Computed values

## reaction Ti(N(CH3)2)2Cl* → Ti(N(CH3)2)Cl* + N(CH3)2* on Si/Ti-terminated C54-TiSi2(131) (axes a < b < c)
RPBE//rev-vdW-DF2 results
remark: this method puts whole depositions too far uphill
reaction energy for separately adsorbed reactants and products: -0.09 eV

## In-Ga-Zn oxide (amorphous, 1:3:2 metal atomic ratio), O atom (bonded to 2 Ga and 2 Zn; 3.40 Å from the defect) at an O vacancy holding two H (charge +2; as one H on metal and a hydroxyl; the missing O was bonded to 2 Ga and 2 Zn; nearest metals Zn at 1.5 Å, Ga at 1.9 Å, Zn at 2.2 Å, Ga at 2.3 Å and Ga at 3.3 Å)
DFT-r2SCAN results
remark: such values missed their lab check; a learned potential made the glass
¹⁷O QCC (C_Q): 2.25 MHz
EFG tensor asymmetry: 0.72

## α-cristobalite SiO2(101) with 4.9 single silanols per nm², reaction O-AlMeCl* + H2O2 → O-AlCl(OMe)* + H2O (oxidant's insertion; following O-H* + AlMe2Cl → O-AlMeCl* + CH4; the grafted Al is bonded to one O and one OH of the surface), 1.63 nm² cell
transition-state theory on RPBE//r2SCAN+rVV10 results
remark: not checked against measurements; a higher saddle may lie on the way
log10 k for the surface reaction of the adsorbed reactant (k in s⁻¹, 300 °C): 2.8
log10 k for the surface reaction of the adsorbed reactant (k in s⁻¹, 400 °C): 4.4

## adsorbate-free Ta(110), reaction Et* → CH2=CH2* + H* (ligand's decomposition on a metal; following C2H6 → Et* + H), lateral cell area of 1.23 nm²
r2SCAN+rVV10 results
activation barrier: 0.31 eV
energy barrier of the reverse step: 0.88 eV

## O interstitial near the amorphous HfO2/amorphous InGaZn4O7 interface, site in a-HfO2 at 0.1 Å from interface no. 2, bound to 1 O in the +2 state and to 2 Hf plus 1 In in the -2 state
HISS results
remark: one site in one model; the defect moves or rebonds away from this site; not converged with the cell's size; the same calculation in HSE06 missed its lab check
(0/-2) charge transition level above the a-InGaZn4O7 VBM: 2.26 eV

## HfZrO4 (Pc), Al on Hf's site next to W on Hf's site, an ordered alloy, in its lowest form at each charge
DD-r2SCAN results
remark: the supercell may bias an open shell's anisotropy; not checked against measurements
minimum eigenvalue of the elastic dipole tensor P(q = -1), electron chemical potential at the VBM (positive for a defect that expands the host): -10.4 eV
middle eigenvalue of the elastic dipole tensor, charge state -1, EF at the valence band maximum (positive for lattice expansion): -9.2 eV
largest eigenvalue of the defect force-dipole tensor at charge -1, with the Fermi level at the valence band edge (positive when the defect expands the lattice): -1.5 eV

## interstitial H in amorphous InGaZnO4 (cooled at 270 K/ps), mean over 6 sites with 1 In + 2 Zn around the hydroxyl's O
DFT-HSE06 results
remark: a learned potential made the glass; not checked against measurements
Ea,min (single proton hop to another O, q = +1): 0.91 eV

## In-Ga-Zn oxide (amorphous, 1:3:6 metal atomic ratio), Ga atom (bonded to 5 O; 3.68 Å from the defect) at an O vacancy holding one H (charge +1; as H on metal; the missing O was bonded to 3 In and 1 Zn; nearest metals In at 2.2 Å, In at 2.5 Å, Zn at 2.5 Å, In at 2.5 Å and In at 3.0 Å)
DFT-r2SCAN results
remark: such values missed their lab check; a learned potential made the glass
C_Q(⁷¹Ga): -25.4 MHz
EFG tensor asymmetry: 0.04

## monoclinic gallium(III) oxide, sulfur incorporated on the oxygen sublattice adjacent to a gallium self-interstitial, most stable geometry for each charge state
DD-r2SCAN results
remark: not checked against measurements
minimum eigenvalue of the elastic dipole tensor P(q = +1), electron chemical potential at the VBM (positive for a defect that expands the host): 34.3 eV
middle eigenvalue of the elastic dipole tensor, charge state +1, EF at the valence band maximum (positive for lattice expansion): 38.2 eV
largest eigenvalue of the defect force-dipole tensor at charge +1, with the Fermi level at the valence band edge (positive when the defect expands the lattice): 49.1 eV

## MoI4 adsorbate on a tetragonal MoSi2(112) slab with Si termination and a pre-existing Mo adlayer of 19.4 atoms nm⁻², lateral cell area: 1.24 nm²
rev-vdW-DF2 results
remark: the surface itself rearranges; the layer rearranges into a lower form than its reference; an adsorbed state may be short-lived; it may split as it lands
q_Bader(ads): -1.24 e
adsorbate-induced work function change: 0.02 eV
maximum harmonic vibrational wavenumber of the adsorbate: 173 cm⁻¹

## O dangling bond (backed by three Hf) with added H near the interface of amorphous HfO2 on monolayer WS2, 1.5 Å from interface 2 on the amorphous HfO2 side
r2SCAN+rVV10 results
remark: one site in one model; shallow levels aren't counted; a lower structure may be missing
energetically favored charge state across the whole bandgap of monolayer (ML) WS2: 0.00 e

## bare Ru(0001), ordered monolayer of the carboxylic acid C7HF5O2 (R-COOH → RCOO* + ½ H2, R = pentafluorophenyl), 3.97 molecules per nm², 2 per cell
BEEF-vdW on rev-vdW-DF2 geometries results
remark: this kind of calculation missed its lab check; such changes were mostly too negative
coating-induced work function change: 0.20 eV